grain boundary diffusion of B along the Σ7 (321)[-111] symmetric tilt boundary in fcc Rh
functional: r2SCAN meta-GGA
remark: this method missed its lab check
energy of the substitutional B above the most stable state of B there: 0.93 eV
energy of the interstitial B above the most stable state of B there: 0.00 eV